First-principles data

| formula | symmetry | case | theory | remark | binding energy to the dislocation in charge state +1 (positive = attractive) [eV] |
|---|---|---|---|---|---|
| GaN | P63mc | Si on Ga's site at the threading screw (c-type) dislocation, Burgers vector [0001], line along [0001], lowest core structure found, one defect per 10.4 Å of line | dielectric-dependent r2SCAN hybrid on r2SCAN geometries | the same calculation in r2SCAN missed its lab check in Si | 0.48 |